We ran ωB97X-D3(BJ) on the product complex of the gas-phase ligand exchange WH3(O)F + AlH3 → WH4(O) + AlH2F (singlet) and found that its ΔS(298 K, 1 bar) relative to separated reactants is -152.1 J/(mol K), its d(W–Al) of the additional bond between the reactants is 2.73 Å, its W–Al Mayer BO (additional inter-reactant bond) is 0.24, its d(W–H) of the additional bond between the reactants is 1.81 Å, its W–H Mayer BO (additional inter-reactant bond) is 0.63 and its d(O–Al) of the additional bond between the reactants is 1.85 Å.

When W(NtBu)2(NMe2)2 adsorbed on bare In0.5Ga0.5As(110) (coverage 0.51 × 10¹⁴ cm⁻², molecular state) is calculated with HSE06-D3//r²SCAN+rVV10 (remark: the same calculation in r2SCAN+rVV10 missed its lab check; the alloy is an ordered stand-in), the E_slab+ads − E_slab − E_ads,free is -1.74 eV.

We ran B2GP-PLYP-D3(BJ)//ωB97X-D3(BJ) on the gas-phase ion-pair formation e⁻ + CoCp(CO)(py) → CoCp(CO)⁻ + pyridine⁺ + e⁻ (py: pyridine) (remark: not checked against measurements; a ground state's spin is unsure; spin-contaminated) and found that its thermochemical threshold at 0 K is 8.73 eV.

When gaseous MnI(CO) (name: carbonyliodomanganese) is calculated with binary-encounter-Bethe (BEB) theory on G0W0 levels//ωB97X-D3(BJ) (remark: not checked against measurements), the ⟨σ_ion v⟩ for Maxwellian electrons at kT_e = 2 eV is 7.5e-16 m³/s, the ⟨σ_ion v⟩ for Maxwellian electrons at kT_e = 3 eV is 4.7e-15 m³/s, the ⟨σ_ion v⟩ for Maxwellian electrons at kT_e = 5 eV is 2.4e-14 m³/s and the ⟨σ_ion v⟩ for Maxwellian electrons at kT_e = 10 eV is 1e-13 m³/s.

We ran r²SCAN ΔSCF on r²SCAN+rVV10 geometries on a Cl atom (bonded to Al, and to 2 Hf of the surface; Cl-Al 2.39 Å, Cl-surface Hf 2.53 to 2.80 Å) of intact adsorbed AlCl3 on bare monoclinic HfO2(001) (coverage 0.95 per nm²) (remark: its lab check passed, but had no case like this; the surface is metastable, as it has a lower form; at best metastable, as a reacted form is lower) and found that its Cl 2p3/2 core-level binding energy (CLBE, from the surface's pre-adsorption vacuum level, aligned to one measured peak) is 204.76 eV.

When a C atom (in a molecule with no bond to the surface; bonded to 3 H and Si; 3.2 Å above the adsorbate-free surface's top heavy atom; one of 2 alike) of intact adsorbed SiMe3(OMe) on Ru(0001)-p(2×2)-O (θ = 1/4, hcp sites) (surface concentration Γ = 0.99 nm⁻²) is calculated with PBEsol ΔSCF on r²SCAN+rVV10 geometries (remark: not checked against measurements; the hole is probably overscreened in this small cell), the core-level C 1s binding-energy shift (relative to C bonded to 3 H and Si in gaseous SiMe3(OMe), after adding the adsorbate-free surface's work function) is -0.08 eV.

We ran r²SCAN+rVV10 on the band of the antisymmetric Si-H stretch of SiH2 bonded to two Ge (one mode per cell) at the reacting site before the step SiH2* → SiH* + H* (bridging neighbouring atoms of two dimers in one row (Ge and Ge)) on otherwise pristine 2×1-reconstructed silicon (001) surface (computational cell 2.4 nm² in area) and found that its mean internuclear distance r of the bonds taking part in the stretch is 1.490 Å and its k∥ (Cartesian, interatomic, along the bond) is 16.4 eV/Å².

We ran rev-vdW-DF2 on CH3CCHCCH on Al-terminated NiAl(100) and found that its total net Bader charge summed over the adsorbate atoms is -3.45 e, its adsorbate-induced work function change, one adsorbate per 1.0 nm² is -0.10 eV and its highest harmonic vibrational frequency of the adsorbate is 2959 cm-1.

When an ordered monolayer of the carboxylic acid C3H6O2 (R-COOH → RCOO* + ½ H2, R = ethyl) on bare Ni(111) (4.81 molecules per nm², 1 per cell) is calculated with optB88-vdW on rev-vdW-DF2 geometries (remark: this kind of calculation missed its lab check; such changes were mostly too negative; noisy by about 0.05 eV), the work function change upon coating is -1.49 eV.

We ran r²SCAN+rVV10 on rutile TiO2 with 1 In for Ti and 1 F for O in 16 formula units (lowest arrangement found, stress-free, space group Cm, the ideal rutile cell's axes a ≤ b) (remark: this method missed its lab check; functionals disagree on how polar it is; the cell is polar, so this may be a frozen ferroelectric's response; undoped rutile TiO2 comes out much too soft) and found that its polar soft-mode frequency ωSM along a is 63 cm-1, its wavenumber of the soft transverse optical phonon polarised along b is 63 cm-1, its soft-mode frequency (E ∥ c) is 44 cm-1, its soft-mode share of the a-axis lattice permittivity is 0.15, its fraction of the b-axis ionic permittivity due to the soft mode is 0.15 and its relative weight of the soft mode in the phonon part of the permittivity (E ∥ c) is 0.60.

When the aqueous cleavage of the Si-C bond of SiH-CH2 at a corner of the cage Si4(CH2)6, whose other corners bear H (a cluster model of SiC) by water (associative reaction in pure water with 3 more waters included explicitly) is calculated with ωB97M-V/C-PCM//B3LYP-D4 (remark: this method missed its lab check; in ωB97M-V/SMD it lies below a neighboring minimum, so is no barrier from that side), the G(TS1) − ΣG(isolated reactants) at 25 °C (Si–O bond formation and 2 H transfers) is 195.4 kJ mol⁻¹.

We ran DD-PBE0 on HSE06 geometries on Pt on Ga's site in zinc-blende GaP (F-43m) (charge -2, spin 1/2, about Cs symmetry, nucleus: P with 1 Pt at 2.32 Å and 3 Ga at 2.33 to 2.34 Å, 2.32 Å from the atom with the most spin) (remark: the isotropic part lacks core polarization) and found that its isotropic ³¹P hyperfine coupling constant is 396 MHz and its ³¹P dipolar HFC A_dip (A∥ = A_iso + 2A_dip) is 54.9 MHz.

We ran HSE on a La–Ti defect pair (LaZr–TiZr) in monoclinic ZrO2 (charge 0, spin 1/2, about C1 symmetry, nucleus: O with 3 Zr at 2.05 to 2.18 Å, 2.71 Å from the atom with the most spin) (remark: a lower, rearranged state exists) and found that its smallest-magnitude principal value of the ¹⁷O hyperfine tensor is 0.41 MHz, its principal component of A(¹⁷O) with the second-largest magnitude is 0.49 MHz, its oxygen-17 hyperfine interaction tensor eigenvalue farthest from zero is -10.7 MHz and its core contribution to the ¹⁷O Fermi contact term is 2.94 MHz.

We ran r²SCAN-D4/SMD//B3LYP-D4 on the aqueous reaction in which the ClO⁻ anion oxidizes the silicon–germanium bond of the SiGe model cluster Si(OH)3-GeH3 (microsolvated by 3 additional waters, 1 mol/L etchant, concerted oxidation) (remark: this method missed its lab check; only the oxidant's O transfer was searched, and its Cl transfer may be much faster; ωB97M-V's barriers for Ge and SiGe are far above those from measured etch rates) and found that its Gibbs free energy barrier at 25 °C (largest rise from the reactants or any preceding minimum) is 33.8 kJ mol⁻¹ and its decadic logarithm of the Eyring–Polanyi rate per bond in s⁻¹ at 25 °C with etchant at 1 mol dm⁻³ is 6.9.

We ran harmonic transition-state theory on optB88-vdW//rev-vdW-DF2 on the reaction SiH2Cl2* → SiH2Cl* + Cl* on Si-terminated tetragonal WSi2(112) precovered with 12.9 O per nm² (1.24 nm² cell) (remark: the same calculation in rev-vdW-DF2 missed its lab check on clean surfaces' barriers; the surface itself rearranges; the barrier may be too high, as the path starts above the reactants' lowest state; the layer rearranges into a higher form than its reference, and a lower one may exist; may include a further rebuilding of the surface) and found that its log10(kf/s⁻¹) at 200 °C is -16.8, its log10(kf/s⁻¹) at 300 °C is -11.8, its log10(kf/s⁻¹) at 400 °C is -8.3 and its log10 kb (s⁻¹ per site, unit coverages) at 300 °C is -14.5.

When the cleavage of the Si–H bond in Si(SiH3)3-H (Si cluster model) by aqueous HF2⁻ (etchant 1 mol dm⁻³, 1 additional explicit solvent water, associative mechanism) is calculated with DLPNO-CCSD(T)/CBS//B3LYP-D4 plus ωB97M-V/SMD solvation (remark: this method missed its lab check; rough, as its top isn't a saddle; with so few waters the barrier may be far off), the Gibbs free energy barrier at 25 °C (largest rise from the reactants or any preceding minimum) is 102.3 kJ mol⁻¹ and the decadic logarithm of the Eyring–Polanyi rate per bond in s⁻¹ at 25 °C with etchant at 1 mol dm⁻³ is -5.1.

When a Zr–O defect pair (Zr_{Ga}–O_{i}) in beta-Ga2O3 (charge 0, spin 1/2, on the Ga site with 6 O at a mean 2.00 Å, about C1 symmetry, nucleus: O with 1 Ga at 2.00 Å, 2 O at 2.05 to 2.19 Å and 1 Zr at 2.08 Å, part of the defect and with the most spin) is calculated with PBEsol on HSE06 geometries (remark: this charge is never the stable one), the Fermi contact hyperfine coupling a_iso of ¹⁷O is -21.9 MHz, the electron–nuclear dipolar coupling constant T for ¹⁷O (A∥ = A_iso + 2T) is -88.6 MHz, the nuclear quadrupole coupling constant of ¹⁷O is -6.37 MHz and the atomic spin population (Voronoi partitioning) is 0.533 electrons.

When an O atom (bonded to 3 In and 1 Ga; 3.49 Å from the defect) at an O vacancy with one H 3.0 Å away (charge -1; as H on metal; the missing O was bonded to 1 In, 1 Ga and 1 Zn; the metals nearest to the vacant site are Zn at 1.6 Å, In at 2.0 Å, Ga at 2.5 Å, Zn at 3.1 Å and Zn at 3.5 Å) in non-crystalline InGaZnO4 formed by cooling at 270 kelvin per picosecond is calculated with r²SCAN (remark: such values missed their lab check; a learned potential made the glass; it may ionize in a larger cell; metals trap two of the electrons, and in HSE06 such forms are almost never as stable as charge +1; includes a lasting rearrangement of the glass), the C_Q(¹⁷O) is 3.37 MHz and the ηQ is 0.44.

When the band of the O-H stretch of hydrogen-bonded OH bonded to Si (the lower in wavenumber of 2 such; one mode per cell) at the reacting site after the step O-H* + Hf(NMe2)4 → O-Hf(NMe2)3* + HNMe2 on β-phase Si3N4 (0001) surface with areal densities of 6.0 OH/nm² and 6.0 NH/nm² (computational cell 1.5 nm² in area) is calculated with GGA-PBEsol (remark: not checked against measurements; the product may have lower forms; rough, from few k-points), the IR band intensity per simulation cell (sum over both field directions parallel to the surface) is 1600 km/mol.

When an O atom (bonded to 1 In, 1 Ga and 1 Zn; 2.73 Å from the defect) at an O vacancy with one H 2.1 Å away (charge -1; as H on metal; the missing O was bonded to 1 In, 1 Ga and 1 Zn; the metals nearest to the vacant site are Zn at 1.5 Å, Ga at 1.6 Å, In at 2.4 Å, Ga at 3.1 Å and Zn at 3.3 Å) in amorphous mixed oxide of indium, gallium and zinc in the atomic proportions 1:3:2 is calculated with HSE06 on r²SCAN geometries (remark: such values missed their lab check; a learned potential made the glass; the structure isn't a minimum in HSE06; metals trap two of the electrons, and in HSE06 such forms are almost never as stable as charge +1), the C_Q(¹⁷O) is 4.25 MHz.

When a Zn atom (bonded to 3 O and 1 H; to 4 O without the defect; 1.73 Å from the defect) at an O vacancy holding one H (charge +1; as H on metal; the missing O was bonded to 1 In and 3 Zn; nearest metals Zn at 2.1 Å, Zn at 2.2 Å, Zn at 2.4 Å, In at 2.4 Å and Zn at 3.1 Å) in amorphous indium zinc oxide with an atomic In:Zn ratio of 1:5 is calculated with r²SCAN (remark: such values missed their lab check; a learned potential made the glass), the C_Q(⁶⁷Zn) is 14.1 MHz and the ηQ is 0.44.

When subsurface interstitial F under the Si-terminated PtSi(011) surface (axes b < a < c, the most weakly bound atom of an adsorbed layer of 5.1 F atoms/nm² (4 per cell), with the others left on the surface, most stable site up to 2.37 Å deep) is calculated with rev-vdW-DF2, the z(F) − z(top atoms of clean surface) is -2.54 Å, the nearest-neighbor F–Si distance is 1.69 Å, the distance from F to its nearest F neighbor in the adlayer is 4.75 Å and the Bader effective charge of F is -0.88 e.

We ran PBEsol on r²SCAN geometries on Li impurity in TaN (P-62m) (Δμi ≤ 0 and vacancy E_f ≥ 0 as the only bounds on the rich limits, no limits from other compounds) (remark: not checked against measurements; may not be converged with the cell's size; this route is in doubt) and found that its equilibrium activation energy for diffusion by the interstitial mechanism, relative to its most stable site (Ta-rich limit) is 4.94 eV and its equilibrium activation energy for diffusion by the interstitial mechanism, relative to its most stable site (N-rich limit) is 7.63 eV.

When the abstraction IrH(PF3)4(g) + NH2(g) → Ir(PF3)4(g) + NH3(g) is calculated with PW6B95-D3(BJ)//ωB97X-D3(BJ) (remark: the same calculation in ωB97M-V missed its lab check on transition metals' reaction enthalpies; strong spin-orbit coupling is left out), the ΔH_rxn at 298 K is -108.7 kJ mol⁻¹.